First-principles data

| Crystal | Symmetry | Case | Functional | Remark | Result |
|---|---|---|---|---|---|
| Ge5 Sn1 | No. 12 | -0.5% equibiaxial strain in (001) | LDA | - | average volume per atom 23.4 A^3/atom |
| Al1 In2 P1 Sb2 | No. 119 | - | PET-MAD-S 1.6 (machine-learned potential) | without LO-TO splitting | highest Γ-point phonon frequency 322 cm^-1 |
| Mo1 O6 Te1 | No. 123 | - | GGA-PBEsol | doubtful: it includes the strain energy of another functional's geometry | heat of formation -1.35 eV per atom |
| Cd6 S1 Se1 Te4 | No. 21 | - | HSE06@PBE | - | calculated minimum vertical band gap 1.209 eV |
| beta-silicon nitride | - | - | rSCAN | - | directional harmonic mean hole mass ⟨1/mh*⟩⁻¹ 1.018 m₀ |
| S6 Ta2 W1 | No. 8 | +1.5% equibiaxial strain in (001) | PBE+D3(BJ) | - | longest W–X distance (X = first-shell neighbor) 2.431 angstrom; strain perpendicular to the (001) plane -0.431 % |
| Ga3PAs2 | P63mc | - | HSE06@PBE | - | calculated electronic band gap 1.53 eV |
| Al2 La1 Lu1 O6 | No. 155 | +1.2% equibiaxial strain in (0001) | rSCAN | - | calculated electronic band gap 5.32 eV |
| SnSO5 | Pnma | - | GGA-PBE | doubtful | directional harmonic mean hole mass ⟨1/mh*⟩⁻¹ 1.295 m₀ |
| Mg4 S1 Te3 | No. 115 | - | PET-MAD-S 1.6 (machine-learned potential) | - | heat of formation -1.20 eV per atom |
| C3 Nb4 Ti2 | No. 164 | - | PET-OMat-S (machine-learned potential) | - | heat of formation -0.55 eV per atom |
| Nb3 O9 Pb2 Sn1 | No. 164 | uniaxially strained by +2% along [11-20] | LAK | - | near-Fermi-level density of states (DOS, window half-width ≈ 0.4 eV) 0.349 states/eV per atom |